Simulation summary

According to DFT-r2SCAN, PbSn(BO3)2 [P-31c, No. 163] has a density of 6.06 g/cm^3, an energy relative to the most stable decomposition products of 1 meV/atom and a cohesive energy (E_coh) of 5.70 eV/atom.
According to r2SCAN+rVV10, Ca2La2C [R-3m, No. 166] has a density of 3.73 g/cm^3, a cohesive energy (E_coh) of 4.23 eV/atom and a DOS(EF) of 0.83 per eV per atom.
According to DFT-r2SCAN, ScRhBi [F-43m] has a density of 9.00 g/cm^3, a cohesive energy (E_coh) of 4.71 eV/atom and a DOS(EF) of 0.86 per eV per atom.
According to DFT-r2SCAN, Ba2Mn2Sn3Sb2 [P4mm, No. 99] has a density of 5.90 g/cm^3, a cohesive energy (E_coh) of 3.41 eV/atom and a DOS(EF) of 0.051 per eV per atom.
At the r2SCAN+rVV10 level, Li2FeTe2 [Ibam, No. 72] shows a density of 4.79 g/cm^3 and a cohesive energy (E_coh) of 3.33 eV/atom.
According to DFT-r2SCAN, Ac2HAsO2 [Cm, No. 8] has a density of 7.77 g/cm^3.
According to r2SCAN+U, MnB2O4 [I422, No. 97] has a density of 3.81 g/cm^3.
According to DFT-r2SCAN, K2CoH7 [P42nm] has a density of 1.87 g/cm^3, an energy relative to the most stable decomposition products of -17 meV/atom and a cohesive energy (E_coh) of 2.51 eV/atom.
At the DFT-r2SCAN level, CaCuSF [P4/nmm] shows a density of 4.28 g/cm^3, an energy relative to the most stable decomposition products of 3 meV/atom and a cohesive energy (E_coh) of 4.74 eV/atom.
At the r2SCAN+rVV10 level, KAs2BrCl6 [Cmc2_1, No. 36] shows a density of 2.78 g/cm^3, an energy relative to the most stable decomposition products of 31 meV/atom and a cohesive energy (E_coh) of 2.74 eV/atom.
At the DFT-r2SCAN level, K2NaAlH6 [Fm-3m] shows a density of 1.71 g/cm^3, an energy relative to the most stable decomposition products of -49 meV/atom and a cohesive energy (E_coh) of 2.38 eV/atom.
According to r2SCAN+rVV10, antiperovskite Ca3PbO has a density of 5.10 g/cm^3 and a cohesive energy (E_coh) of 4.32 eV/atom.
At the r2SCAN+rVV10 level, BeHF [Cmc2_1, No. 36] shows a density of 1.85 g/cm^3, an energy relative to the most stable decomposition products of 72 meV/atom and a cohesive energy (E_coh) of 4.11 eV/atom.
According to r2SCAN+rVV10, CaEr2Se4 [P2/m, No. 10] has a density of 5.99 g/cm^3 and an energy relative to the most stable decomposition products of 13 meV/atom. In experiments on CaEr2Se4 (rhombohedral), the density is 5.86 g/cm³ (X-ray).
At the r2SCAN+rVV10 level, MnMoTeO6 [P2_12_12, No. 18] shows a density of 5.22 g/cm^3, an energy relative to the most stable decomposition products of 32 meV/atom and a cohesive energy (E_coh) of 5.04 eV/atom.
According to DFT-r2SCAN, Be(BF4)2 [I-42d, No. 122] has a density of 1.84 g/cm^3, an energy relative to the most stable decomposition products of 32 meV/atom and a cohesive energy (E_coh) of 5.21 eV/atom.
At the DFT-PBE level, ZrFe6Co4Zn [P-4m2, No. 115] shows a density of 8.20 g/cm^3, an energy relative to the most stable decomposition products of 67 meV/atom, a cohesive energy (E_coh) of 4.81 eV/atom and a DOS(EF) of 0.56 per eV per atom.
At the HSEsol level, Tl2PbCdTe4 [I-42m, No. 121] shows a density of 8.03 g/cm^3 and an energy relative to the most stable decomposition products of 88 meV/atom.
At the DFT-r2SCAN level, NaOs2Cl6 [C2/m, No. 12] shows a density of 5.11 g/cm^3, an energy relative to the most stable decomposition products of 180 meV/atom and a cohesive energy (E_coh) of 3.51 eV/atom.
According to r2SCAN+U, Li2TiVO4 [P2/m, No. 10] has a density of 4.04 g/cm^3.
At the r2SCAN+rVV10 level, TlPdCl3 [Pm-3m, No. 221] shows a density of 5.94 g/cm^3, an energy relative to the most stable decomposition products of 0 meV/atom, a cohesive energy (E_coh) of 3.08 eV/atom and a DOS(EF) of 0.22 per eV per atom.
According to DFT-PBE, AgNiF6 [P-1, No. 2] has a density of 4.38 g/cm^3, an energy relative to the most stable decomposition products of -24 meV/atom, a cohesive energy (E_coh) of 3.11 eV/atom and a DOS(EF) of 0.40 per eV per atom.
At the DFT-r2SCAN level, Rb2Mn3Te4 [Ibam] shows a density of 4.60 g/cm^3, an energy relative to the most stable decomposition products of -65 meV/atom and a cohesive energy (E_coh) of 3.19 eV/atom.
At the r2SCAN+U level, Cr2VO6 [Pna2_1, No. 33] shows a density of 4.77 g/cm^3.
At the DFT-r2SCAN level, MgMnAs [P4/nmm, No. 129] shows a density of 4.93 g/cm^3, a cohesive energy (E_coh) of 3.09 eV/atom and a DOS(EF) of 0.44 per eV per atom.
At the DFT-r2SCAN level, CuWO4 [P2_1, No. 4] shows a density of 7.59 g/cm^3, an energy relative to the most stable decomposition products of 86 meV/atom and a cohesive energy (E_coh) of 5.58 eV/atom. In experiments on CuWO4 (distorted wolframite, P-1), the density is 7.79 g/cm³ (single crystal, X-ray density, X-ray diffraction).
According to r2SCAN+U+rVV10, MnTiBr4 [P-3m1, No. 164] has a density of 4.33 g/cm^3 and an energy relative to the most stable decomposition products of 0 meV/atom.
According to DFT-r2SCAN, CaSnSiO5 [C2/c] has a density of 4.52 g/cm^3, an energy relative to the most stable decomposition products of -3 meV/atom and a cohesive energy (E_coh) of 5.78 eV/atom. In the lab, it shows a density of 4.3 g/cm³ (malayaite).
According to DFT-PBE, W2MnB2 [P4/mbm] has a density of 13.83 g/cm^3, an energy relative to the most stable decomposition products of -17 meV/atom, a cohesive energy (E_coh) of 7.06 eV/atom and a DOS(EF) of 0.44 per eV per atom.
According to DFT-r2SCAN, Y4Os3Ga5 [P-1, No. 2] has a density of 9.64 g/cm^3, an energy relative to the most stable decomposition products of 82 meV/atom, a cohesive energy (E_coh) of 5.11 eV/atom and a DOS(EF) of 0.59 per eV per atom.
At the DFT-r2SCAN level, Ca8Mg7Ni2 [I4/mmm, No. 139] shows a density of 2.06 g/cm^3, an energy relative to the most stable decomposition products of 94 meV/atom, a cohesive energy (E_coh) of 2.24 eV/atom and a DOS(EF) of 0.89 per eV per atom.
At the DFT-r2SCAN level, In4P2S3 [Imm2, No. 44] shows a density of 4.24 g/cm^3, an energy relative to the most stable decomposition products of 37 meV/atom and a cohesive energy (E_coh) of 3.36 eV/atom.